DFT results

## H2Cl2O5 [P1]
r2SCAN+D4 results
energy of formation: -0.24 eV per atom

## cubic perovskite caesium calcium hydride
r2SCANh results
energy of formation: -0.52 eV per atom

## orthorhombic AlClSe [Pmn21, no. 31]
r2SCAN+rVV10 results
energy of formation: -1.38 eV per atom

## orthorhombic GeMnNi6Te [Amm2, no. 38]
r2SCAN+rVV10 results
energy of formation: -0.21 eV per atom

## monoclinic N3Ta2Zn [Cm, no. 8]
r2SCAN meta-GGA results
energy of formation: -0.93 eV per atom

## monoclinic Al3InO6 [Cm, no. 8]
r2SCAN meta-GGA results
energy of formation: -2.87 eV per atom

## tetragonal MnNi2Pd [P4/mmm, no. 123]
r2SCAN+rVV10 results
energy of formation: -0.21 eV per atom

## rhombohedral GeNaNi3S2 [R-3m, no. 166]
r2SCAN+rVV10 results
energy of formation: -0.49 eV per atom

## Y2ScAs2 [P4/mbm]
DFT (PBE) results
energy of formation: -1.22 eV per atom

## cubic LiMnNiSi [F-43m, no. 216]
DFT (PBE) results
energy of formation: -0.29 eV per atom

## double perovskite Ba2LiO6Os
r2SCAN meta-GGA results
energy of formation: -2.26 eV per atom

## Th(CN2)2 [P4/mcc]
r2SCAN meta-GGA results
energy of formation: -0.61 eV per atom

## monoclinic F7HfLu [P21, no. 4]
r2SCAN meta-GGA results
energy of formation: -4.21 eV per atom

## hexagonal BaPb3 [P63/mmc, no. 194]
r2SCAN meta-GGA results
energy of formation: -0.49 eV per atom
measured: BaPb3 (R-3m): formation enthalpy = -176 kJ/mol, or -0.456 eV/atom

## monoclinic As2Ba2Cs3I [C2/c, no. 15]
DFT (PBE) results
energy of formation: -0.91 eV per atom

## monoclinic Ca2N5PW [P2, no. 3]
DFT (PBEsol) results
energy of formation: -0.96 eV per atom

## YMg2NbO6 [R3]
r2SCAN meta-GGA results
energy of formation: -3.19 eV per atom

## tetragonal Cl6CrFW [P42/mmc, no. 131]
r2SCAN+U results
energy of formation: -1.33 eV per atom

## monoclinic MgSe3Si [C2/m, no. 12]
r2SCAN+rVV10 results
energy of formation: -0.85 eV per atom

## Cs2PdBiAs [P21/m]
r2SCAN meta-GGA results
energy of formation: -0.56 eV per atom

## hexagonal BeGeO4Sr [P63, no. 173]
HSE06 hybrid DFT results
energy of formation: -2.49 eV per atom

## Ca2Rh3As [R-3m]
r2SCAN+rVV10 results
energy of formation: -0.73 eV per atom

## rhombohedral Bi2CsF7 [R-3m, no. 166]
r2SCAN meta-GGA results
energy of formation: -2.66 eV per atom

## orthorhombic O6TiY2Zn [Pmmn, no. 59]
r2SCAN+U results
energy of formation: -3.34 eV per atom